DFT-LDA run on Ge4 Mo1 Ti1 in F222, #22 finished: volume per atom = 15 A^3/atom
HSE06 hybrid DFT run on Al6 Nb1 Zr1 in C2/m, #12 finished: calculated band gap Eg = 0.0 eV
r2SCAN meta-GGA run on La1 Li2 Lu1 Te4 in P2/m, #10 finished: calculated density = 5.796 g/cm3, mean nearest-neighbour (NN) spacing = 3.062 angstrom, a-axis lattice constant = 7.527 angstrom, lattice parameter b = 4.418 angstrom, c-axis lattice parameter = 7.671 angstrom, cell angle beta (conventional cell) = 109.7 deg
DFT-LDA run on C2 Hf3 N2 Nb1 in P4/mmm, #123 finished: volume per atom = 11 A^3/atom
r2SCAN meta-GGA run on F2 Ni1 O2 in P-1, #2 finished: calculated band gap Eg = 1.0 eV
DD-PBE0 run on ordered CuIn0.5Al0.5Se2 in I-4, #82, -0.75% (001) biaxial strain finished: calculated band gap Eg = 1.2 eV
HSE06 hybrid DFT run on Ag1 Au3 Zn2 in P4/mmm, #123, constrained to the Au3AgCu2 lattice finished: calculated band gap Eg = 0.0 eV
r2SCAN meta-GGA run on β-BaHfP2O8, +1.5% (0001) biaxial strain, out-of-plane dimension fixed finished: lowest zone-center optical phonon frequency (negative if imaginary) = 33.61 cm⁻¹, ε∞ (isotropic average) = 2.832, orientationally averaged refractive index in the long-wavelength limit = 1.683, extraordinary minus ordinary refractive index = -0.014